Computed values

We ran harmonic transition-state theory on optB88-vdW//rev-vdW-DF2 on cyclo[C(CF3)CHC(CF3)OSiHO]_ads → cyclo[C(CF3)CHC(CF3)OSiO]_ads + H_ads at the iridium (111) surface (remark: the same calculation in rev-vdW-DF2 missed its lab check on barriers; the saddle is mainly another motion than the bond's breaking) and found that its 200 °C forward rate constant, log10(k/s⁻¹) is 5.5, its 300 °C forward rate constant, log10(k/s⁻¹) is 6.9, its 400 °C forward rate constant, log10(k/s⁻¹) is 7.9 and its log₁₀(k_−1/s⁻¹), reverse step, per site with θ = 1 for each reacting adsorbate, T = 300 °C is 8.1.